DFT results

Crystal, Functional, Remark, Electron barrier [eV], Hole barrier [eV]
Tm(10-10) contact on KF(100), r²SCAN+rVV10 with HSE06 band edges, this method failed a lab check: a barrier's change between two metals on one substrate; 4f levels left out, 0.292, 8.11
"ZrN(100) contact on CaO(100), coincidence cell 2", r²SCAN+rVV10 with HSE06 band edges, this method failed a lab check: a barrier's change between two metals on one substrate, 1.20, 4.11